Simulation summary

Q: What does transition-state theory on ωB97M-V//r2SCAN+rVV10 give for the reaction [C2H5S2]* + MoO2Cl2 → Cl* + [C2H5S2]MoO2Cl at a full inhibitor layer of 1,2-ethanedithiol (bound by ethanedithiol + OH* → C2H5S2* + H2O; 2.7 per nm²) on a-Al2O3 (7.2 OH/nm²) (A = 1.11 nm², P = 10 Pa) (remark: not checked against measurements; an unconfirmed saddle; in the adsorbed product the ligand only bridges to the surface; one patch of a glass that a learned potential made; the separated products may be too high; the slab has a lower form; with estimated vibrations)?
A: The log10 of net reaction events per site per second at 250 °C, disregarding competing reactions is 3.2, the log10 of net reaction events per site per second at 400 °C, disregarding competing reactions is 2.1 and the log10 of net reaction events per site per second at 550 °C, disregarding competing reactions is 1.5.

Task: estimate the transition-state theory on r2SCAN+rVV10 result for the reaction O-H* + Ru(tmm)(CO)3 → O-Ru(CO)3(tmm·H)* (Ru(tmm)(CO)3 = tricarbonyl(trimethylenemethane)ruthenium) at a full inhibitor layer of HCOOH (bound by HCOOH + OH* → CHO2* + H2O; 4.1 per nm²), less one molecule per cell, on amorphous SiO2 with 4.1 OH per nm² (1.45 nm² cell, gas at 10 Pa) (remark: not checked against measurements; one patch of a glass that a learned potential made; the product can fall back, so it assumes a further step that takes 1 s; the slab has a lower form; with estimated vibrations).
Answer: log10 of net reaction events per site per second at 150 °C, disregarding competing reactions -13.2, log10 of net reaction events per site per second at 250 °C, disregarding competing reactions -13.5 and log10 of net reaction events per site per second at 350 °C, disregarding competing reactions -13.6

Q: What does transition-state theory on r2SCAN+rVV10 give for the reaction RuCpEt(CO)2 → Ru(C5H5)Et(CO)* + CO* (RuCpEt(CO)2 = dicarbonyl(cyclopentadienyl)(ethyl)ruthenium) at a full inhibitor layer of bis(dimethylamino)dimethylsilane (bound by SiMe2(NMe2)2 → SiC6H17N2* + ½ H2; 1.9 per nm²), less one molecule per cell, on clean Ru(0001) (A = 1.57 nm², P = 10 Pa) (remark: not checked against measurements; an unconfirmed saddle; with estimated vibrations)?
A: The log10 of net reaction events per site per second at 150 °C, disregarding competing reactions is 4.2, the log10 of net reaction events per site per second at 250 °C, disregarding competing reactions is 4.2 and the log10 of net reaction events per site per second at 350 °C, disregarding competing reactions is 4.1.

Task: estimate the transition-state theory on HSE06-D3(BJ)//r2SCAN+rVV10 result for the reaction N-H* + MoCl5 → N-MoCl4* + HCl at a full inhibitor layer of 1,2-ethanedithiol (bound by ethanedithiol + NH2* → C2H5S2* + NH3; 3.4 per nm²), less one molecule per cell, on amorphous Si3N4, surface groups: 4.3 NH2/nm² + 4.3 NH/nm² (A = 1.16 nm², P = 10 Pa) (remark: not checked against measurements; an unconfirmed saddle; its edge-sharing tetrahedra may be unusually reactive; one patch of a glass that a learned potential made; the reference layer relaxed to a lower form; the separated products may be too high; the slab has a lower form; with estimated vibrations).
Answer: log10 of net reaction events per site per second at 250 °C, disregarding competing reactions -1.8, log10 of net reaction events per site per second at 400 °C, disregarding competing reactions -1.7 and log10 of net reaction events per site per second at 550 °C, disregarding competing reactions -1.7